Relaxed structures from a DFT study of a C vacancy near the interface of SiO2 on the polar faces of 4H-SiC (model 3)

They can include metastable forms and reference structures, such as a clean host or a free molecule. Learned potentials proposed many of the starting structures, and made any amorphous part.

A periodic cell (C90H8O62Si119, charge +1, net moment 1 μB), relaxed in r2SCAN:
279
Lattice="11.0972 0 0 -0.4268 11.089 0 -0.2774 0.1456 26.3739" pbc="T T T"
C 4.114 4.5 0.589
C 3.258 7.492 0.58
C 0.025 0.057 0.745
C 8.023 0.792 0.668
C 5.019 1.531 0.694
C 1.948 2.188 0.749
C 10.119 3.017 0.727
C 7.132 3.773 0.667
C 1.142 5.224 0.739
C 5.497 9.651 0.674
C 9.285 5.974 0.784
C 6.3 6.715 0.755
C 0.321 8.178 0.788
C 8.497 8.983 0.812
C 2.403 10.415 0.84
Si 3.705 2.757 1.224
Si 9.76 1.267 1.269
Si 6.729 2.034 1.298
Si 0.715 3.501 1.33
Si 8.839 4.249 1.315
Si 5.84 4.985 1.292
Si 2.856 5.743 1.251
Si 8.016 7.208 1.339
Si 4.998 7.946 1.291
Si 4.178 10.89 1.277
Si -0.117 6.461 1.359
Si 2.017 8.662 1.369
Si 10.215 9.45 1.398
Si 7.163 10.188 1.361
Si 1.613 0.548 1.616
C 9.716 1.278 3.2
C 6.715 2.026 3.195
C 3.71 2.764 3.162
C 0.734 3.501 3.229
C 8.842 4.24 3.215
C 5.846 4.982 3.19
C 2.872 5.732 3.173
C -0.111 6.461 3.249
C 8.002 7.218 3.229
C 4.996 7.943 3.196
C 7.153 10.165 3.238
C 4.157 10.891 3.199
C 2.027 8.668 3.261
C 10.163 9.427 3.281
C 1.602 0.545 3.41
Si 6.289 0.302 3.843
Si 8.426 2.512 3.831
Si 5.424 3.259 3.813
Si 2.446 4.003 3.821
Si 7.562 5.477 3.833
Si 4.571 6.217 3.825
Si 6.709 8.434 3.844
Si 3.332 1.051 3.881
Si 0.298 1.794 3.901
Si 10.551 4.738 3.855
Si 1.598 6.945 3.864
Si 9.711 7.697 3.873
Si 3.73 9.171 3.857
Si 0.755 9.887 3.94
Si 8.866 10.654 3.868
C 6.288 0.297 5.745
C 8.422 2.512 5.737
C 5.428 3.258 5.723
C 2.448 4 5.736
C 7.561 5.476 5.738
C 4.573 6.217 5.733
C 6.706 8.428 5.746
C 3.318 1.046 5.777
C 0.307 1.786 5.786
C 10.556 4.739 5.757
C 1.597 6.95 5.766
C 9.703 7.694 5.771
C 3.728 9.173 5.762
C 0.749 9.899 5.82
C 8.854 10.647 5.767
Si 1.598 0.552 6.401
Si 9.698 1.284 6.38
Si 6.709 2.025 6.352
Si 3.729 2.776 6.369
Si 0.742 3.512 6.379
Si 8.845 4.242 6.357
Si 5.851 4.984 6.352
Si 2.874 5.72 6.371
Si -0.112 6.464 6.383
Si 7.991 7.2 6.368
Si 5.001 7.935 6.373
Si 2.03 8.667 6.408
Si 10.129 9.415 6.408
Si 7.141 10.149 6.372
Si 4.161 10.894 6.385
C 6.704 2.023 8.245
C 8.849 4.246 8.247
C 1.593 0.551 8.302
C 9.7 1.279 8.262
C 3.721 2.775 8.266
C 0.743 3.509 8.277
C 5.845 4.986 8.254
C 2.867 5.722 8.278
C -0.109 6.474 8.282
C 7.994 7.202 8.262
C 4.996 7.929 8.277
C 2.026 8.67 8.311
C 10.131 9.418 8.304
C 7.14 10.139 8.268
C 4.152 10.889 8.277
Si 10.974 0.056 8.927
Si 7.991 0.784 8.864
Si 4.99 1.534 8.88
Si 2.025 2.279 8.916
Si 10.124 3.002 8.874
Si 7.135 3.756 8.856
Si 4.14 4.491 8.894
Si 1.157 5.234 8.896
Si 9.278 5.976 8.881
Si 6.293 6.709 8.888
Si 3.297 7.435 8.926
Si 0.314 8.196 8.942
Si 8.43 8.915 8.921
Si 5.431 9.651 8.901
Si 2.447 10.4 8.919
C 7.982 0.776 10.739
C 7.13 3.765 10.735
C 10.969 0.065 10.844
C 4.976 1.535 10.774
C 2.028 2.285 10.831
C 10.122 2.994 10.76
C 4.123 4.497 10.827
C 1.146 5.234 10.812
C 9.295 5.98 10.77
C 6.303 6.71 10.78
C 8.444 8.907 10.839
C 5.426 9.634 10.8
C 2.445 10.4 10.821
C 3.288 7.42 10.879
C 0.324 8.208 10.868
Si 6.703 2.025 11.301
Si 8.857 4.25 11.333
Si 1.593 0.551 11.438
Si 9.649 1.291 11.424
Si 0.713 3.501 11.402
Si 5.853 5.001 11.372
Si 2.83 5.696 11.392
Si -0.119 6.481 11.447
Si 8.016 7.164 11.448
Si 7.146 10.145 11.388
Si 4.16 10.885 11.407
Si 3.74 2.775 11.472
Si 5.023 7.898 11.451
Si 2.035 8.697 11.494
Si 10.137 9.439 11.517
C 6.702 2.002 13.115
C 8.901 4.26 13.162
C 5.854 4.977 13.2
C 1.606 0.579 13.324
C 9.605 1.304 13.348
C 0.686 3.506 13.287
C 5.065 7.889 13.342
C 7.154 10.142 13.254
C 4.183 10.888 13.296
O 2.565 5.607 13.352
C -0.09 6.481 13.359
C 8.035 7.127 13.369
C 2.098 8.684 13.43
C 3.773 2.824 13.456
C 10.161 9.464 13.488
Si 6.325 0.337 13.793
Si 0.224 1.773 13.841
Si 3.35 1.037 13.921
Si 8.28 2.651 13.873
Si 5.653 3.295 13.939
Si 10.502 4.758 13.898
Si 6.785 8.408 13.851
Si 2.322 3.845 14.049
Si 7.544 5.279 13.95
Si 1.569 6.992 13.998
Si 9.708 7.693 14.023
Si 3.868 9.159 14.005
Si 8.785 10.674 14.007
Si 0.813 9.982 14.079
Si 5.024 6.222 14.288
C 7.184 3.699 15.152
O 6.454 0.539 15.41
O 3.422 0.899 15.54
O 0.086 1.833 15.452
O 10.275 4.856 15.53
H 9.722 7.642 15.505
O 6.781 8.406 15.474
O 1.724 7.084 15.604
O 4.236 9.153 15.636
O 8.478 10.696 15.638
O 2.012 3.631 15.668
O 1.067 10.226 15.716
H 7.234 3.668 16.233
Si 0.98 2.611 16.54
Si 5.597 8.8 16.509
Si 7.138 11.12 16.476
Si 2.436 0.172 16.596
Si 4.884 6.029 16.756
Si 10.578 4.881 17.122
O 3.335 5.848 17.167
Si 1.969 6.675 17.169
O 1.701 1.426 17.345
O 6.315 9.991 17.337
O 5.326 7.474 17.388
O 7.973 1.231 17.45
O -0.05 3.378 17.513
O 5.593 4.803 17.539
O 0.766 5.723 17.541
O 2.831 10.555 17.77
O 9.409 5.573 17.993
O 1.973 7.78 18.347
Si 7.669 1.722 18.942
O 7.109 3.237 18.927
Si 5.779 4.155 19.026
O -0.462 7.669 19.345
Si 9.707 6.328 19.428
Si 2.694 10.558 19.387
O 4.53 3.232 19.505
Si 1.047 8.205 19.643
O 6.591 0.745 19.668
O 1.278 9.817 19.744
O 9.056 1.667 19.772
O 3.94 9.643 19.879
O 3.16 0.975 19.998
O 8.269 6.77 19.99
O 6.015 5.349 20.084
O 10.472 5.212 20.331
O 5.985 7.952 20.526
Si 3.918 2.254 20.668
Si 6.835 6.592 20.71
Si 4.861 8.995 21.044
O 1.475 7.621 21.098
Si 6.33 0.683 21.282
Si 9.111 1.73 21.383
O 5.089 1.654 21.613
O 2.97 3.117 21.643
O 9.508 3.216 21.826
Si 10.422 4.54 21.803
O 5.62 10.249 21.752
O 10.144 0.66 22.001
O 7.649 1.315 21.971
O 3.888 8.19 22.041
O 2.915 5.736 22.075
O 7.125 6.266 22.278
Si 2.555 7.306 22.268
O 0.772 4.218 22.405
Si 2.374 4.294 22.573
O 9.691 5.601 22.756
O 8.721 9.647 23.25
Si 8.268 5.971 23.38
Si 9.494 11.061 23.441
O 2.043 7.618 23.812
O -0.136 11.013 24.117
O 2.761 4.182 24.159
O 8.61 7.272 24.256
Si 8.034 8.742 24.404
O 9.025 0.839 24.463
O 7.825 4.877 24.461
O 6.426 8.627 24.509
O 5.314 4.188 24.595
O 7.12 2.427 24.664
O 3.941 9.138 24.69
O 5.953 11.111 24.665
O 4.074 6.427 24.759
Si 3.159 7.75 25.038
Si 3.933 4.838 25.091
Si 7.587 0.995 25.187
Si 6.782 3.89 25.182
Si 5.371 9.687 25.189
Si 0.812 0.396 25.561
O 1.352 1.971 25.702
O 8.532 9.414 25.782
O 1.735 10.552 25.79
H 4.749 1.657 25.969
H 9.875 3.187 26.002
H 0.808 5.36 26.013
H 6.044 6.863 26.033
H 9.037 6.134 26.068
H 0.043 8.336 26.064

A periodic cell (C90H8O62Si119), relaxed in r2SCAN:
279
Lattice="11.0972 0 0 -0.4268 11.089 0 -0.2774 0.1456 26.3739" pbc="T T T"
C 4.122 4.497 0.596
C 3.276 7.486 0.597
C 0.034 0.056 0.738
C 8.033 0.792 0.666
C 5.03 1.53 0.696
C 1.958 2.187 0.748
C 10.132 3.016 0.724
C 7.138 3.769 0.669
C 1.157 5.223 0.741
C 5.506 9.65 0.676
C 9.3 5.973 0.774
C 6.314 6.714 0.754
C 0.336 8.176 0.786
C 8.51 8.977 0.804
C 2.411 10.414 0.832
Si 3.716 2.755 1.231
Si 9.773 1.267 1.27
Si 6.74 2.031 1.304
Si 0.728 3.5 1.335
Si 8.853 4.247 1.312
Si 5.851 4.984 1.296
Si 2.868 5.74 1.265
Si 8.032 7.205 1.339
Si 5.015 7.945 1.3
Si 4.187 10.889 1.279
Si -0.102 6.459 1.36
Si 2.03 8.662 1.372
Si 10.229 9.448 1.396
Si 7.177 10.185 1.358
Si 1.623 0.546 1.613
C 9.736 1.279 3.199
C 6.734 2.024 3.195
C 3.727 2.763 3.162
C 0.753 3.501 3.229
C 8.863 4.239 3.21
C 5.865 4.982 3.188
C 2.891 5.731 3.178
C -0.091 6.46 3.246
C 8.025 7.216 3.226
C 5.017 7.944 3.197
C 7.174 10.164 3.233
C 4.173 10.891 3.195
C 2.045 8.669 3.26
C 10.182 9.427 3.277
C 1.618 0.547 3.405
Si 6.308 0.299 3.844
Si 8.446 2.512 3.835
Si 5.443 3.257 3.816
Si 2.465 4.003 3.829
Si 7.585 5.475 3.833
Si 4.591 6.216 3.829
Si 6.734 8.434 3.844
Si 3.348 1.05 3.883
Si 0.318 1.797 3.91
Si 10.574 4.738 3.862
Si 1.617 6.945 3.87
Si 9.736 7.697 3.878
Si 3.75 9.172 3.859
Si 0.773 9.89 3.942
Si 8.887 10.655 3.871
C 6.31 0.295 5.741
C 8.447 2.513 5.738
C 5.452 3.256 5.718
C 2.474 4.002 5.736
C 7.594 5.475 5.73
C 4.601 6.218 5.727
C 6.739 8.43 5.738
C 3.338 1.046 5.771
C 0.334 1.793 5.795
C 10.587 4.74 5.761
C 1.625 6.952 5.765
C 9.738 7.694 5.774
C 3.751 9.176 5.756
C 0.771 9.906 5.817
C 8.883 10.65 5.766
Si 5.882 4.984 6.345
Si 1.623 0.556 6.415
Si 9.726 1.288 6.392
Si 6.732 2.023 6.353
Si 3.751 2.772 6.372
Si 0.774 3.52 6.402
Si 8.878 4.243 6.362
Si 2.901 5.722 6.378
Si -0.076 6.462 6.402
Si 8.025 7.199 6.368
Si 5.032 7.939 6.365
Si 2.051 8.674 6.409
Si 10.157 9.416 6.417
Si 7.17 10.151 6.37
Si 4.18 10.897 6.388
C 6.728 2.019 8.239
C 8.892 4.245 8.246
C 5.888 4.984 8.229
C 5.034 7.94 8.249
C 1.62 0.556 8.316
C 9.732 1.285 8.271
C 3.744 2.77 8.256
C 0.785 3.521 8.303
C 2.909 5.726 8.271
C -0.061 6.467 8.302
C 8.036 7.2 8.253
C 2.046 8.678 8.296
C 10.162 9.418 8.31
C 7.173 10.145 8.258
C 4.17 10.896 8.275
Si 7.177 3.75 8.841
Si -0.095 0.057 8.943
Si 8.019 0.789 8.868
Si 5.009 1.541 8.891
Si 2.056 2.284 8.945
Si 10.17 3.008 8.898
Si 4.181 4.485 8.88
Si 9.323 5.974 8.892
Si 6.326 6.711 8.86
Si 3.33 7.45 8.904
Si 8.458 8.916 8.92
Si 5.459 9.667 8.883
Si 2.467 10.396 8.937
Si 1.224 5.243 8.964
Si 0.347 8.192 8.958
C 8.007 0.782 10.739
C 7.191 3.744 10.707
C 6.333 6.713 10.737
C 4.987 1.544 10.788
C 10.181 3 10.784
C 4.201 4.473 10.756
C 9.346 5.973 10.776
C 3.339 7.471 10.786
C 8.463 8.906 10.831
C 5.456 9.675 10.767
C 2.454 10.389 10.845
C -0.109 0.062 10.855
C 2.057 2.285 10.866
C 1.261 5.253 10.912
C 0.349 8.199 10.883
Si 6.72 2.022 11.308
Si 8.9 4.242 11.33
Si 5.911 4.975 11.299
Si 9.671 1.295 11.435
Si 8.038 7.153 11.422
Si 5.047 7.946 11.365
Si 7.165 10.151 11.381
Si 4.166 10.896 11.417
Si 1.61 0.549 11.469
Si 3.756 2.807 11.509
Si 0.773 3.518 11.48
Si 3.06 5.759 11.504
Si -0.06 6.471 11.5
Si 2.063 8.657 11.517
Si 10.155 9.429 11.521
C 6.678 1.997 13.126
C 5.879 4.973 13.12
C 8.888 4.243 13.158
C 5.034 7.915 13.235
C 7.13 10.12 13.246
C 8.004 7.107 13.332
C 4.155 10.893 13.311
C 1.589 0.557 13.356
C 9.575 1.284 13.351
C 0.668 3.472 13.373
C -0.132 6.47 13.407
C 2.078 8.599 13.485
C 10.139 9.443 13.48
C 3.729 2.863 13.554
Si 4.593 6.139 13.74
Si 6.303 0.322 13.796
Si 6.738 8.364 13.798
Si 0.186 1.739 13.884
Si 8.255 2.647 13.875
Si 5.623 3.318 13.935
Si 10.479 4.736 13.931
Si 7.528 5.274 13.892
Si 3.322 1.041 13.98
Si 9.655 7.679 14.018
Si 3.838 9.14 13.977
Si 8.76 10.646 13.999
Si 0.793 9.938 14.085
Si 2.223 3.839 14.314
Si 1.439 6.959 14.275
O 2.259 5.5 14.441
C 7.149 3.744 15.137
O 6.437 0.505 15.417
O 6.745 8.285 15.415
O -0.047 1.716 15.493
H 9.603 7.643 15.496
O 3.349 0.836 15.605
O 10.253 4.809 15.569
O 4.221 9.1 15.6
O 8.447 10.625 15.632
O 0.986 10.179 15.721
O 1.935 3.351 15.869
O 1.3 7.41 15.851
H 7.175 3.717 16.22
Si 5.57 8.681 16.451
Si 7.105 11.03 16.47
Si 0.817 2.43 16.647
Si 4.687 5.954 16.572
Si 1.921 11.168 16.629
O 3.15 5.952 17.034
Si 10.518 4.796 17.165
Si 1.778 6.723 17.247
O 5.289 7.328 17.274
O 6.291 9.869 17.294
O 1.51 1.222 17.444
O 5.317 4.711 17.446
O 7.941 1.116 17.476
O -0.212 3.266 17.573
O 0.713 5.606 17.634
O 2.745 10.452 17.804
O 9.34 5.527 18.006
O 1.882 7.69 18.538
O 6.947 3.18 18.791
Si 7.567 1.694 18.916
Si 5.62 4.11 18.925
Si 9.622 6.273 19.442
O 10.524 7.635 19.424
Si 2.594 10.506 19.416
O 4.412 3.184 19.505
O 6.514 0.71 19.674
O 8.935 1.726 19.784
Si 0.925 8.177 19.764
O 1.176 9.789 19.82
O 3.847 9.606 19.92
O 3.067 0.929 20.019
O 5.919 5.298 19.986
O 8.176 6.707 19.99
O 10.396 5.15 20.34
O 5.881 7.883 20.541
Si 3.831 2.21 20.677
Si 6.73 6.513 20.675
Si 4.777 8.945 21.063
O 1.316 7.631 21.246
Si 6.254 0.637 21.284
Si 9.018 1.725 21.393
O 5.009 1.605 21.616
O 2.905 3.086 21.671
Si 10.353 4.505 21.82
O 5.559 10.198 21.756
O 9.415 3.197 21.882
O 10.086 0.666 21.978
O 7.572 1.265 21.985
O 2.816 5.719 22.093
O 3.799 8.158 22.072
O 7.03 6.159 22.242
Si 2.466 7.286 22.332
O 0.7 4.174 22.436
Si 2.307 4.266 22.595
O 9.631 5.592 22.746
O 8.732 9.646 23.242
Si 8.193 5.95 23.346
Si 9.488 11.069 23.427
O 2.006 7.589 23.892
O -0.136 11.048 24.096
O 2.726 4.178 24.176
O 8.542 7.266 24.19
Si 8.023 8.745 24.387
O 9.015 0.825 24.461
O 7.779 4.89 24.47
O 6.415 8.653 24.497
O 5.285 4.141 24.604
O 7.134 2.43 24.66
O 3.933 9.126 24.702
O 5.931 11.127 24.675
O 4.078 6.411 24.76
Si 3.917 4.824 25.097
Si 3.165 7.733 25.07
Si 7.582 0.996 25.189
Si 6.762 3.88 25.189
Si 5.36 9.695 25.194
Si 0.816 0.402 25.552
O 1.361 1.975 25.7
O 8.55 9.383 25.771
O 1.738 10.555 25.781
H 4.759 1.659 25.971
H 9.892 3.185 26
H 0.828 5.36 26.016
H 6.057 6.863 26.032
H 9.052 6.133 26.056
H 0.062 8.334 26.062

A periodic cell (C90H8O62Si119), relaxed in r2SCAN:
279
Lattice="11.0972 0 0 -0.4268 11.089 0 -0.2774 0.1456 26.3739" pbc="T T T"
C 4.129 4.5 0.595
C 3.285 7.487 0.591
C 0.044 0.057 0.73
C 8.04 0.793 0.658
C 5.037 1.53 0.687
C 1.967 2.188 0.739
C 10.139 3.017 0.714
C 7.142 3.768 0.665
C 1.165 5.225 0.733
C 6.322 6.714 0.746
C 5.515 9.65 0.666
C 9.308 5.972 0.77
C 0.344 8.177 0.777
C 8.519 8.983 0.801
C 2.42 10.415 0.824
Si 3.724 2.756 1.224
Si 9.78 1.268 1.261
Si 6.746 2.031 1.298
Si 0.736 3.502 1.325
Si 8.859 4.247 1.304
Si 5.858 4.986 1.291
Si 2.875 5.742 1.26
Si 8.041 7.207 1.329
Si 5.024 7.945 1.293
Si 4.196 10.889 1.269
Si -0.094 6.46 1.352
Si 2.038 8.662 1.364
Si 10.238 9.449 1.39
Si 7.184 10.188 1.353
Si 1.631 0.548 1.604
C 9.744 1.28 3.189
C 6.741 2.024 3.187
C 3.734 2.764 3.153
C 0.76 3.502 3.219
C 8.87 4.239 3.201
C 5.873 4.983 3.182
C 2.898 5.732 3.17
C -0.083 6.461 3.238
C 8.033 7.218 3.216
C 5.025 7.944 3.188
C 7.18 10.166 3.226
C 4.18 10.892 3.185
C 2.052 8.67 3.251
C 10.189 9.428 3.269
C 1.625 0.548 3.396
Si 6.314 0.3 3.835
Si 8.454 2.512 3.826
Si 5.45 3.257 3.807
Si 2.471 4.003 3.82
Si 7.593 5.477 3.824
Si 4.598 6.218 3.82
Si 6.741 8.434 3.835
Si 3.757 9.173 3.849
Si 3.356 1.05 3.873
Si 0.325 1.798 3.9
Si 10.581 4.739 3.852
Si 1.624 6.947 3.861
Si 9.743 7.698 3.869
Si 0.78 9.891 3.934
Si 8.895 10.656 3.862
C 6.317 0.294 5.73
C 8.454 2.513 5.728
C 5.459 3.256 5.707
C 2.48 4.002 5.725
C 10.594 4.741 5.75
C 7.601 5.476 5.72
C 4.607 6.218 5.716
C 6.746 8.43 5.728
C 3.757 9.176 5.745
C 3.344 1.046 5.76
C 0.34 1.794 5.785
C 1.63 6.953 5.755
C 9.745 7.695 5.764
C 0.777 9.907 5.807
C 8.89 10.651 5.756
Si 6.739 2.021 6.341
Si 5.888 4.984 6.333
Si 1.629 0.557 6.405
Si 9.732 1.288 6.382
Si 3.757 2.772 6.359
Si 0.78 3.521 6.392
Si 8.886 4.244 6.351
Si 2.907 5.722 6.366
Si -0.07 6.463 6.392
Si 8.032 7.2 6.358
Si 5.038 7.94 6.353
Si 2.057 8.674 6.398
Si 10.164 9.417 6.407
Si 7.177 10.151 6.359
Si 4.186 10.897 6.376
C 6.735 2.016 8.225
C 3.749 2.769 8.24
C 8.9 4.246 8.233
C 5.893 4.983 8.215
C 8.044 7.201 8.242
C 5.04 7.941 8.235
C 7.181 10.144 8.246
C 1.625 0.557 8.305
C 9.738 1.285 8.261
C 0.791 3.523 8.292
C 2.913 5.727 8.257
C -0.056 6.468 8.292
C 2.051 8.678 8.283
C 10.168 9.419 8.301
C 4.176 10.896 8.261
Si 7.185 3.746 8.82
Si 6.334 6.712 8.844
Si -0.09 0.057 8.934
Si 8.026 0.786 8.859
Si 5.014 1.542 8.877
Si 2.062 2.285 8.933
Si 10.177 3.007 8.887
Si 4.183 4.484 8.863
Si 9.329 5.975 8.883
Si 3.335 7.451 8.889
Si 0.352 8.193 8.949
Si 8.464 8.916 8.912
Si 5.467 9.668 8.866
Si 2.473 10.397 8.923
Si 1.23 5.244 8.952
C 8.014 0.777 10.732
C 7.2 3.737 10.68
C 4.2 4.473 10.736
C 6.34 6.713 10.719
C 5.466 9.678 10.745
C -0.103 0.062 10.847
C 4.99 1.546 10.772
C 10.187 2.999 10.772
C 9.352 5.974 10.771
C 3.343 7.472 10.769
C 8.47 8.904 10.826
C 2.461 10.39 10.827
C 2.06 2.287 10.853
C 1.265 5.256 10.901
C 0.354 8.201 10.875
Si 6.724 2.02 11.291
Si 8.903 4.239 11.312
Si 5.921 4.964 11.259
Si 5.053 7.954 11.337
Si 9.676 1.294 11.428
Si 8.042 7.153 11.417
Si 7.17 10.145 11.379
Si 4.174 10.895 11.392
Si 1.617 0.55 11.454
Si 3.755 2.809 11.498
Si 0.779 3.521 11.471
Si 3.058 5.76 11.49
Si -0.051 6.474 11.497
Si 2.069 8.661 11.504
Si 10.162 9.43 11.517
C 6.679 1.995 13.106
C 8.88 4.241 13.135
C 5.877 4.961 13.067
C 5.031 7.91 13.201
C 1.599 0.559 13.339
C 8.008 7.103 13.335
C 7.129 10.104 13.251
C 4.168 10.882 13.277
C 9.574 1.278 13.35
C 0.656 3.473 13.355
C -0.113 6.471 13.412
C 2.085 8.602 13.469
C 10.146 9.445 13.481
C 3.727 2.854 13.554
Si 4.589 6.136 13.607
Si 6.306 0.321 13.777
Si 6.727 8.344 13.812
Si 3.346 1.03 13.946
Si 0.187 1.739 13.862
Si 8.25 2.648 13.866
Si 5.618 3.318 13.911
Si 10.465 4.737 13.909
Si 7.517 5.266 13.868
Si 9.667 7.678 14.016
Si 3.842 9.137 13.954
Si 8.759 10.642 13.998
Si 0.802 9.95 14.085
Si 1.479 6.946 14.283
Si 2.176 3.783 14.403
O 2.228 5.453 14.525
C 7.137 3.748 15.112
O 4.701 5.947 15.267
O 6.436 0.521 15.396
O 6.699 8.225 15.434
O 0.018 1.774 15.479
O 10.186 4.83 15.542
H 9.624 7.648 15.498
O 3.437 0.804 15.564
O 4.218 9.111 15.581
O 8.442 10.634 15.633
O 0.991 10.246 15.718
O 1.474 7.484 15.844
H 7.147 3.741 16.196
Si 1.012 2.618 16.453
Si 5.542 8.694 16.462
Si 7.095 11.051 16.457
Si 2.386 0.145 16.604
Si 4.612 6.002 16.88
Si 10.489 4.85 17.129
O 1.706 1.441 17.324
O 3.075 5.896 17.307
Si 1.762 6.813 17.294
O 6.284 9.888 17.274
O 5.194 7.431 17.407
O 7.904 1.142 17.471
O 0.011 3.398 17.483
O 5.348 4.772 17.623
O 0.547 5.846 17.571
O 2.673 10.486 17.83
O 9.283 5.446 18.042
O 1.84 7.78 18.579
Si 7.554 1.67 18.935
O 6.947 3.167 18.886
Si 5.631 4.092 19.068
Si 2.534 10.517 19.444
Si 9.596 6.243 19.453
O 10.471 7.631 19.454
O 4.399 3.165 19.571
O 6.498 0.68 19.682
O 8.935 1.675 19.782
Si 0.857 8.211 19.805
O 3.794 9.615 19.938
O 1.108 9.824 19.87
O 8.145 6.667 20.004
O 3.018 0.932 20.061
O 5.91 5.247 20.164
O 10.399 5.144 20.354
O 5.844 7.871 20.522
Si 3.806 2.187 20.732
Si 6.716 6.526 20.735
Si 4.74 8.932 21.056
Si 6.242 0.605 21.294
O 1.263 7.654 21.278
Si 9.009 1.704 21.391
O 4.994 1.564 21.645
O 2.895 3.068 21.731
Si 10.332 4.486 21.828
O 5.541 10.167 21.76
O 9.376 3.19 21.865
O 10.097 0.668 21.979
O 7.567 1.23 21.985
O 2.748 5.711 22.096
O 3.77 8.13 22.061
O 7.035 6.273 22.312
Si 2.425 7.283 22.342
O 0.666 4.132 22.463
Si 2.271 4.256 22.624
O 9.615 5.58 22.752
O 8.745 9.645 23.239
Si 8.206 5.98 23.384
Si 9.5 11.068 23.425
O 1.998 7.591 23.909
O -0.124 11.045 24.091
O 2.704 4.191 24.201
O 8.603 7.276 24.241
Si 8.046 8.75 24.395
O 9.028 0.831 24.454
O 7.76 4.911 24.484
O 6.439 8.644 24.497
O 5.275 4.124 24.6
O 7.147 2.435 24.651
O 3.952 9.118 24.689
O 5.947 11.121 24.663
O 4.084 6.409 24.751
Si 3.917 4.824 25.099
Si 3.175 7.732 25.067
Si 7.593 0.998 25.181
Si 6.756 3.878 25.187
Si 5.377 9.689 25.185
Si 0.827 0.401 25.546
O 1.371 1.974 25.691
O 8.554 9.416 25.771
O 1.749 10.554 25.773
H 4.767 1.66 25.962
H 9.898 3.185 25.99
H 0.838 5.363 26.008
H 6.064 6.861 26.025
H 9.063 6.133 26.054
H 0.069 8.334 26.053
